First-principles data

At the r2SCAN meta-GGA level, an added fluorine atom in amorphous Ta75Si25 (mean over cells, at the most stable site) (remark: a most stable site has a host atom moved to another place, and a lower one may have been missed; a learned potential made the glass) shows a d_min(F–host) of 2.11 angstrom and a Nc of F of 4.